HSE06 gives an O vacancy with 2 N in place of 2 O beside it near the interface of orthorhombic HfO2(100) on amorphous SiO2 (depth into orthorhombic HfO$_{2}$ from interface 1: 0.3 Å) (remark: one site in one model; a metastable level; includes a wider rearrangement of the stack; this method missed its lab check) a transition level above valence band of orthorhombic HfO2 (+3/+2) of 1.90 eV.
r2SCAN gives an O vacancy near the interface of orthorhombic HfO2(100) on amorphous Al2O3 (5.9 Å into the orthorhombic HfO2 from interface 1, at a site bonded to 3 Hf) (remark: one site in one model; a metastable level in HSE06; the defect moves or rebonds away from this site; the same calculation in HSE06 missed its lab check) a transition level above valence band of orthorhombic HfO2 (+2/+1) of 4.45 eV.